Relaxed structures from a DFT study of HI adsorbed on Rh(111) precovered with 2.5 Me-amd per nm²

They can include metastable forms and reference structures, such as a clean host or a free molecule. Learned potentials proposed many of the starting structures, and made any amorphous part.

A slab (C16H37IN8Rh100), relaxed in rev-vdW-DF2 with the first 50 atoms held:
162
Lattice="13.4753 0 0 -6.7377 11.67 0 0 0 25" pbc="T T F"
Rh 0 1.556 6
Rh 2.695 1.556 6
Rh 5.39 1.556 6
Rh 8.085 1.556 6
Rh 10.78 1.556 6
Rh -1.347 3.89 6
Rh 1.348 3.89 6
Rh 4.043 3.89 6
Rh 6.738 3.89 6
Rh 9.433 3.89 6
Rh -2.695 6.224 6
Rh 0 6.224 6
Rh 2.695 6.224 6
Rh 5.39 6.224 6
Rh 8.085 6.224 6
Rh -4.043 8.558 6
Rh -1.347 8.558 6
Rh 1.348 8.558 6
Rh 4.043 8.558 6
Rh 6.738 8.558 6
Rh -5.39 10.892 6
Rh -2.695 10.892 6
Rh 0 10.892 6
Rh 2.695 10.892 6
Rh 5.39 10.892 6
Rh 1.348 0.778 8.2
Rh 4.043 0.778 8.2
Rh 6.738 0.778 8.2
Rh 9.433 0.778 8.2
Rh 12.128 0.778 8.2
Rh 0 3.112 8.2
Rh 2.695 3.112 8.2
Rh 5.39 3.112 8.2
Rh 8.085 3.112 8.2
Rh 10.78 3.112 8.2
Rh -1.347 5.446 8.2
Rh 1.348 5.446 8.2
Rh 4.043 5.446 8.2
Rh 6.738 5.446 8.2
Rh 9.433 5.446 8.2
Rh -2.695 7.78 8.2
Rh 0 7.78 8.2
Rh 2.695 7.78 8.2
Rh 5.39 7.78 8.2
Rh 8.085 7.78 8.2
Rh -4.043 10.114 8.2
Rh -1.347 10.114 8.2
Rh 1.348 10.114 8.2
Rh 4.043 10.114 8.2
Rh 6.738 10.114 8.2
Rh 1.349 2.335 10.342
Rh -0.004 9.334 10.341
Rh 5.393 9.334 10.345
Rh 2.697 0 10.37
Rh -1.351 2.342 10.376
Rh 4.047 2.347 10.372
Rh 6.748 2.325 10.372
Rh 9.421 2.331 10.369
Rh -2.681 4.66 10.379
Rh 0.003 4.667 10.371
Rh 2.708 4.659 10.368
Rh 5.393 4.665 10.376
Rh 8.087 4.676 10.355
Rh -4.039 7.014 10.362
Rh -1.343 6.986 10.39
Rh 1.343 6.989 10.376
Rh 4.054 6.995 10.373
Rh 6.734 6.986 10.402
Rh -5.393 9.349 10.376
Rh -2.695 9.348 10.373
Rh 2.692 9.349 10.373
Rh -6.724 11.663 10.376
Rh -1.362 11.664 10.374
Rh 1.346 11.668 10.374
Rh 4.032 11.664 10.376
Rh 0.011 1.558 12.506
Rh 2.694 1.575 12.502
Rh 5.389 1.554 12.502
Rh 10.805 1.562 12.504
Rh 1.362 3.877 12.5
Rh 6.749 3.875 12.501
Rh 9.429 3.868 12.499
Rh 2.68 6.241 12.504
Rh -4.048 8.564 12.526
Rh -1.335 8.566 12.505
Rh 1.34 8.562 12.504
Rh 4.035 8.568 12.503
Rh 6.722 8.568 12.514
Rh -0.018 10.88 12.502
Rh 5.395 10.892 12.508
Rh 8.091 1.549 12.641
Rh -1.333 3.887 12.643
Rh 4.04 3.895 12.642
Rh -2.693 6.227 12.555
Rh 0.003 6.22 12.64
Rh 8.065 6.214 12.58
Rh -2.697 10.889 12.643
Rh 5.366 6.223 12.659
Rh -5.38 10.894 12.655
Rh 2.693 10.904 12.653
N 8.166 1.428 14.684
N -1.217 4.022 14.68
N 4.091 4.023 14.684
N -0.032 6.032 14.678
N 5.197 6.078 14.7
N -5.177 10.923 14.696
N -2.845 10.873 14.687
N 2.569 11.064 14.696
H 2.864 2.328 14.767
H 10.914 2.427 14.812
H 6.878 3.073 14.788
H 0.715 7.978 14.815
H 5.915 8.038 14.814
H 3.319 9.118 14.816
H -0.78 10.535 14.768
H 6.219 10.754 14.809
I 9.48 6.778 14.858
C 8.793 0.447 15.341
C -0.532 4.973 15.324
C 4.674 5.028 15.344
C -4.006 10.95 15.343
C 7.57 2.519 15.446
C 3.48 2.942 15.449
C 0.627 7.079 15.45
C 11.631 2.962 15.459
C 5.677 7.204 15.495
C 3.148 9.98 15.482
C -1.605 10.797 15.453
C 7.071 10.944 15.483
H -1.111 2.215 15.82
H 8.326 3.246 15.807
H 1.655 6.792 15.75
H 5.397 0.097 15.92
H 4.236 2.269 15.899
H 9.437 5.334 15.883
H 4.125 10.252 15.925
H 0.156 0.26 15.957
H 6.603 6.964 16.05
H 2.811 3.318 16.245
H 4.914 7.561 16.212
H -1.644 10.017 16.235
H 6.984 2.154 16.309
H 11.067 3.361 16.323
H 0.05 7.363 16.348
H 2.472 9.646 16.292
H 7.064 10.164 16.267
C 8.932 0.534 16.848
C -0.316 4.844 16.818
C 4.738 4.983 16.857
C -4.008 11.061 16.853
H -0.277 3.791 17.119
H 0.624 5.318 17.122
H 1.909 0.032 17.199
H 9.843 0.029 17.19
H 8.979 1.577 17.18
H 4.778 3.951 17.222
H 5.622 5.511 17.232
H -3.069 11.483 17.227
H 3.85 5.462 17.306
H -4.142 10.07 17.32
H 8.076 0.059 17.356
H -1.133 5.324 17.384

A slab (C16H37IN8Rh100), relaxed in rev-vdW-DF2 with the first 50 atoms held:
162
Lattice="13.4753 0 0 -6.7377 11.67 0 0 0 25" pbc="T T F"
Rh 0 1.556 6
Rh 2.695 1.556 6
Rh 5.39 1.556 6
Rh 8.085 1.556 6
Rh 10.78 1.556 6
Rh -1.347 3.89 6
Rh 1.348 3.89 6
Rh 4.043 3.89 6
Rh 6.738 3.89 6
Rh 9.433 3.89 6
Rh -2.695 6.224 6
Rh 0 6.224 6
Rh 2.695 6.224 6
Rh 5.39 6.224 6
Rh 8.085 6.224 6
Rh -4.043 8.558 6
Rh -1.347 8.558 6
Rh 1.348 8.558 6
Rh 4.043 8.558 6
Rh 6.738 8.558 6
Rh -5.39 10.892 6
Rh -2.695 10.892 6
Rh 0 10.892 6
Rh 2.695 10.892 6
Rh 5.39 10.892 6
Rh 1.348 0.778 8.2
Rh 4.043 0.778 8.2
Rh 6.738 0.778 8.2
Rh 9.433 0.778 8.2
Rh 12.128 0.778 8.2
Rh 0 3.112 8.2
Rh 2.695 3.112 8.2
Rh 5.39 3.112 8.2
Rh 8.085 3.112 8.2
Rh 10.78 3.112 8.2
Rh -1.347 5.446 8.2
Rh 1.348 5.446 8.2
Rh 4.043 5.446 8.2
Rh 6.738 5.446 8.2
Rh 9.433 5.446 8.2
Rh -2.695 7.78 8.2
Rh 0 7.78 8.2
Rh 2.695 7.78 8.2
Rh 5.39 7.78 8.2
Rh 8.085 7.78 8.2
Rh -4.043 10.114 8.2
Rh -1.347 10.114 8.2
Rh 1.348 10.114 8.2
Rh 4.043 10.114 8.2
Rh 6.738 10.114 8.2
Rh -1.348 2.334 10.342
Rh 4.044 2.333 10.342
Rh 5.393 0.002 10.373
Rh 1.345 2.344 10.377
Rh 6.736 2.346 10.37
Rh 9.431 2.344 10.371
Rh -0.003 4.666 10.377
Rh 2.684 4.661 10.377
Rh 5.403 4.665 10.373
Rh 8.087 4.68 10.399
Rh 10.768 4.662 10.373
Rh -4.038 7.007 10.354
Rh -1.337 6.997 10.371
Rh 1.333 6.996 10.368
Rh 4.04 7.011 10.377
Rh 6.739 7.001 10.357
Rh -5.388 9.334 10.355
Rh 2.708 9.322 10.367
Rh 5.402 9.328 10.394
Rh -2.69 9.351 10.373
Rh 0.002 9.352 10.372
Rh -4.03 11.662 10.378
Rh 1.34 11.665 10.372
Rh 4.055 11.66 10.37
Rh 6.728 11.66 10.383
Rh 8.081 1.533 12.503
Rh -0.008 1.557 12.51
Rh 2.696 1.562 12.506
Rh 5.379 1.57 12.504
Rh 10.778 1.554 12.509
Rh -1.366 3.869 12.503
Rh 4.042 3.886 12.508
Rh -2.691 6.222 12.503
Rh 2.71 6.233 12.504
Rh 5.371 6.21 12.505
Rh -1.355 8.534 12.503
Rh -4.02 8.564 12.534
Rh 1.343 8.555 12.5
Rh -5.382 10.906 12.512
Rh 2.676 10.904 12.496
Rh 6.739 3.87 12.645
Rh 9.423 3.869 12.639
Rh 0.005 6.218 12.641
Rh 8.088 6.216 12.556
Rh 4.034 8.566 12.647
Rh 6.736 8.565 12.551
Rh -0.006 10.885 12.635
Rh 1.343 3.901 12.654
Rh -2.685 10.894 12.661
Rh 5.378 10.895 12.655
N 6.92 3.77 14.684
N 9.251 3.857 14.681
N 1.232 4.07 14.699
N 0.072 6.093 14.684
N 4.086 8.72 14.687
N 5.245 10.746 14.695
N -2.471 10.939 14.704
N -0.138 10.906 14.678
H 12.758 1.015 14.811
H 2.045 2.15 14.798
H 4.855 4.03 14.842
H -2.187 4.307 14.814
H 2.799 7.075 14.792
H -1.205 7.751 14.782
H 1.924 10.561 14.77
H -4.549 10.777 14.833
I 7.879 7.566 14.875
C 8.091 3.694 15.325
C 0.696 5.111 15.344
C 4.718 9.701 15.342
C -1.295 10.994 15.341
C 5.685 3.622 15.444
C -0.536 7.177 15.448
C 1.112 10.911 15.431
C 12.566 0.159 15.48
C 1.812 2.984 15.482
C 10.486 3.906 15.456
C 3.467 7.647 15.457
C -3.691 10.951 15.502
H 5.446 2.56 15.652
H 8.126 0.258 15.775
H 10.81 2.903 15.797
H 6.63 6.715 15.766
H 0.218 7.886 15.843
H 4.217 6.936 15.859
H 6.796 11.544 15.936
H 2.879 0.255 16
H 2.758 3.276 15.977
H 1.111 2.602 16.247
H 11.884 0.508 16.279
H 10.397 4.576 16.331
H -1.152 6.802 16.286
H 2.855 8.033 16.294
H -3.696 10.154 16.269
H 1.081 10.23 16.301
H 5.71 4.184 16.396
C 8.101 3.406 16.813
C -1.276 11.15 16.848
C 0.793 5.189 16.854
C 4.831 9.627 16.851
H 7.271 2.743 17.086
H 9.035 2.92 17.115
H 4.592 0.046 17.2
H 6.364 0.003 17.183
H 1.648 4.618 17.231
H 0.907 6.228 17.184
H 4.879 8.587 17.192
H 5.731 10.14 17.207
H -0.117 4.787 17.331
H 3.96 10.101 17.338
H -1.298 10.166 17.348
H 7.996 4.332 17.403

A slab (C16H37IN8Rh100), relaxed in rev-vdW-DF2 with the first 50 atoms held:
162
Lattice="13.4753 0 0 -6.7377 11.67 0 0 0 25" pbc="T T F"
Rh 0 1.556 6
Rh 2.695 1.556 6
Rh 5.39 1.556 6
Rh 8.085 1.556 6
Rh 10.78 1.556 6
Rh -1.347 3.89 6
Rh 1.348 3.89 6
Rh 4.043 3.89 6
Rh 6.738 3.89 6
Rh 9.433 3.89 6
Rh -2.695 6.224 6
Rh 0 6.224 6
Rh 2.695 6.224 6
Rh 5.39 6.224 6
Rh 8.085 6.224 6
Rh -4.043 8.558 6
Rh -1.347 8.558 6
Rh 1.348 8.558 6
Rh 4.043 8.558 6
Rh 6.738 8.558 6
Rh -5.39 10.892 6
Rh -2.695 10.892 6
Rh 0 10.892 6
Rh 2.695 10.892 6
Rh 5.39 10.892 6
Rh 1.348 0.778 8.2
Rh 4.043 0.778 8.2
Rh 6.738 0.778 8.2
Rh 9.433 0.778 8.2
Rh 12.128 0.778 8.2
Rh 0 3.112 8.2
Rh 2.695 3.112 8.2
Rh 5.39 3.112 8.2
Rh 8.085 3.112 8.2
Rh 10.78 3.112 8.2
Rh -1.347 5.446 8.2
Rh 1.348 5.446 8.2
Rh 4.043 5.446 8.2
Rh 6.738 5.446 8.2
Rh 9.433 5.446 8.2
Rh -2.695 7.78 8.2
Rh 0 7.78 8.2
Rh 2.695 7.78 8.2
Rh 5.39 7.78 8.2
Rh 8.085 7.78 8.2
Rh -4.043 10.114 8.2
Rh -1.347 10.114 8.2
Rh 1.348 10.114 8.2
Rh 4.043 10.114 8.2
Rh 6.738 10.114 8.2
Rh 9.436 2.339 10.341
Rh 2.698 4.667 10.341
Rh -0.002 9.332 10.343
Rh 10.785 0.003 10.374
Rh 1.358 2.323 10.367
Rh 4.032 2.327 10.371
Rh 6.73 2.344 10.374
Rh -1.344 2.351 10.374
Rh -2.68 4.674 10.389
Rh 0.001 4.667 10.372
Rh 5.391 4.665 10.368
Rh 8.074 4.657 10.37
Rh -1.34 6.993 10.391
Rh 1.337 6.995 10.379
Rh 4.055 7 10.375
Rh 6.723 6.996 10.37
Rh 9.429 6.994 10.362
Rh -5.378 9.328 10.362
Rh 2.697 9.348 10.377
Rh 5.392 9.35 10.372
Rh -2.699 9.352 10.393
Rh -4.044 11.669 10.374
Rh -1.354 11.666 10.376
Rh 1.365 11.665 10.37
Rh 6.728 11.666 10.371
Rh -0.001 1.555 12.5
Rh 5.412 1.567 12.506
Rh 8.092 1.56 12.499
Rh 10.78 1.576 12.505
Rh 1.369 3.883 12.494
Rh 4.028 3.884 12.505
Rh 9.428 3.876 12.503
Rh 2.698 6.213 12.507
Rh 8.07 6.227 12.515
Rh 4.034 8.532 12.503
Rh -1.323 8.578 12.507
Rh 1.348 8.556 12.514
Rh 6.734 8.562 12.507
Rh -5.406 10.888 12.502
Rh 0.015 10.895 12.502
Rh 2.703 1.557 12.638
Rh -1.342 3.889 12.641
Rh 6.739 3.896 12.64
Rh -2.704 6.229 12.567
Rh 5.391 6.217 12.646
Rh -4.054 8.584 12.577
Rh 5.386 10.887 12.637
Rh 0.007 6.214 12.655
Rh -2.681 10.916 12.66
Rh 2.712 10.889 12.656
N 2.774 1.458 14.68
N -1.266 4.014 14.682
N 6.602 4.014 14.68
N -0.046 6.004 14.692
N 5.483 6.059 14.685
N 2.923 10.927 14.697
N 5.254 10.876 14.682
N -2.692 11.172 14.698
H 7.9 2.383 14.819
H 10.853 2.422 14.769
H 1.857 3.339 14.752
H 0.848 7.888 14.821
H 4.834 8.041 14.82
H -1.312 9.606 14.818
H -6.149 11.153 14.781
H 0.871 11.287 14.824
I -3.94 6.945 14.886
C 3.383 0.471 15.342
C -0.596 4.968 15.337
C 5.947 4.982 15.327
C 4.092 10.831 15.341
C 2.12 2.517 15.441
C 7.159 2.906 15.447
C 11.521 2.981 15.448
C 6.501 10.827 15.439
C 0.611 7.037 15.483
C 4.91 7.149 15.466
C -1.915 10.231 15.498
C 1.697 10.978 15.486
H 6.386 2.162 15.726
H 3.888 6.918 15.823
H 6.746 9.804 15.784
H -1.254 2.245 15.888
H 1.18 2.173 15.912
H 1.57 6.688 15.915
H 1.427 9.993 15.912
H -2.655 7.267 16.072
H -2.554 9.549 16.087
H 2.781 2.942 16.219
H -1.221 10.747 16.187
H 8.498 0.046 16.308
H 10.89 3.409 16.25
H -0.036 7.411 16.299
H 5.543 7.415 16.332
H 6.486 11.508 16.31
H 7.68 3.249 16.359
C -0.442 4.884 16.841
C 5.72 4.853 16.819
C 4.093 10.659 16.846
C 3.336 0.449 16.856
H 5.604 3.8 17.105
H 0.565 5.2 17.144
H 4.815 5.388 17.128
H 2.437 0.945 17.235
H -0.603 3.867 17.21
H 3.212 10.097 17.177
H 4.984 10.12 17.183
H -3.395 11.091 17.236
H 4.212 0.966 17.287
H -1.162 5.549 17.348
H 6.567 5.264 17.393
H 4.077 11.636 17.361

A slab (C16H37IN8Rh100), relaxed in rev-vdW-DF2 with the first 50 atoms held:
162
Lattice="13.4753 0 0 -6.7377 11.67 0 0 0 25" pbc="T T F"
Rh 0 1.556 6
Rh 2.695 1.556 6
Rh 5.39 1.556 6
Rh 8.085 1.556 6
Rh 10.78 1.556 6
Rh -1.347 3.89 6
Rh 1.348 3.89 6
Rh 4.043 3.89 6
Rh 6.738 3.89 6
Rh 9.433 3.89 6
Rh -2.695 6.224 6
Rh 0 6.224 6
Rh 2.695 6.224 6
Rh 5.39 6.224 6
Rh 8.085 6.224 6
Rh -4.043 8.558 6
Rh -1.347 8.558 6
Rh 1.348 8.558 6
Rh 4.043 8.558 6
Rh 6.738 8.558 6
Rh -5.39 10.892 6
Rh -2.695 10.892 6
Rh 0 10.892 6
Rh 2.695 10.892 6
Rh 5.39 10.892 6
Rh 1.348 0.778 8.2
Rh 4.043 0.778 8.2
Rh 6.738 0.778 8.2
Rh 9.433 0.778 8.2
Rh 12.128 0.778 8.2
Rh 0 3.112 8.2
Rh 2.695 3.112 8.2
Rh 5.39 3.112 8.2
Rh 8.085 3.112 8.2
Rh 10.78 3.112 8.2
Rh -1.347 5.446 8.2
Rh 1.348 5.446 8.2
Rh 4.043 5.446 8.2
Rh 6.738 5.446 8.2
Rh 9.433 5.446 8.2
Rh -2.695 7.78 8.2
Rh 0 7.78 8.2
Rh 2.695 7.78 8.2
Rh 5.39 7.78 8.2
Rh 8.085 7.78 8.2
Rh -4.043 10.114 8.2
Rh -1.347 10.114 8.2
Rh 1.348 10.114 8.2
Rh 4.043 10.114 8.2
Rh 6.738 10.114 8.2
Rh -1.346 2.336 10.34
Rh 5.393 4.668 10.34
Rh -2.696 9.335 10.34
Rh 2.696 9.336 10.344
Rh 0.004 0.001 10.371
Rh 4.053 2.322 10.372
Rh 6.726 2.326 10.368
Rh 9.426 2.342 10.374
Rh 1.352 2.35 10.375
Rh -2.694 4.671 10.375
Rh 0.012 4.661 10.365
Rh 2.696 4.667 10.372
Rh 8.102 4.671 10.393
Rh -4.024 6.999 10.389
Rh -1.349 6.995 10.371
Rh 1.36 6.997 10.369
Rh 4.03 6.995 10.374
Rh 6.743 7.007 10.359
Rh -5.387 9.346 10.391
Rh 5.402 9.346 10.399
Rh -0.005 9.352 10.38
Rh -4.055 11.665 10.374
Rh -1.351 11.668 10.373
Rh 1.336 11.665 10.375
Rh 4.058 11.664 10.374
Rh -0.003 1.579 12.5
Rh 2.693 1.56 12.504
Rh 8.107 1.558 12.504
Rh 10.788 1.56 12.504
Rh -1.335 3.873 12.498
Rh 4.058 3.881 12.499
Rh 6.724 3.882 12.505
Rh -0.011 6.242 12.493
Rh 5.365 6.196 12.502
Rh -4.021 8.564 12.539
Rh -1.362 8.563 12.508
Rh 1.341 8.565 12.507
Rh 4.019 8.558 12.511
Rh -2.716 10.877 12.505
Rh 2.697 10.89 12.505
Rh 5.392 1.551 12.641
Rh 1.345 3.899 12.643
Rh 9.439 3.881 12.64
Rh -2.688 6.203 12.649
Rh 8.059 6.191 12.561
Rh 6.696 8.543 12.559
Rh -5.396 10.906 12.646
Rh 5.392 10.902 12.648
Rh 2.68 6.223 12.652
Rh -0.004 10.902 12.658
N 5.475 1.438 14.685
N 9.516 4.007 14.681
N 1.353 4.087 14.686
N -2.572 5.881 14.677
N 2.604 6.057 14.691
N -5.556 11.005 14.69
N 5.586 10.967 14.688
N -0.109 11.081 14.701
H 8.432 2.217 14.779
H -0.029 2.518 14.773
H 4.76 3.404 14.777
H -1.013 7.268 14.764
H 3.529 7.929 14.809
H 1.12 9.394 14.824
H -3.487 10.717 14.803
H 3.52 10.677 14.816
I 7.723 7.538 14.864
C 5.995 0.398 15.344
C 2.022 5.042 15.341
C 10.19 4.957 15.334
C 6.751 11.078 15.336
C 4.875 2.53 15.443
C -1.74 6.799 15.448
C 8.757 3.03 15.452
C 0.63 3.082 15.457
C 3.275 7.087 15.475
C 0.512 10.023 15.494
C -4.318 11.028 15.461
C 4.352 10.995 15.466
H 6.481 6.681 15.74
H 10.846 0.345 15.825
H 2.661 0.372 15.833
H 3.865 2.275 15.82
H 1.311 2.35 15.933
H 7.844 3.47 15.897
H 4.228 6.725 15.912
H -2.332 7.615 15.907
H -0.237 9.363 15.971
H -0.013 3.534 16.235
H -1.165 6.281 16.238
H 9.364 2.57 16.254
H 5.505 2.849 16.294
H 2.635 7.48 16.286
H -4.341 10.327 16.316
H 4.386 10.306 16.33
H 1.181 10.427 16.276
C 10.142 4.985 16.847
C 6.732 11.288 16.836
C 5.869 0.33 16.853
C 2.131 4.986 16.85
H 12.642 0.278 17.126
H 0.926 0.068 17.193
H 4.998 0.89 17.207
H 1.966 3.973 17.231
H 9.155 4.673 17.21
H 3.125 5.315 17.179
H -3.134 5.989 17.236
H -0.974 10.962 17.19
H 6.763 0.749 17.346
H 10.887 4.297 17.282
H 1.391 5.652 17.328
H 6.594 10.331 17.368
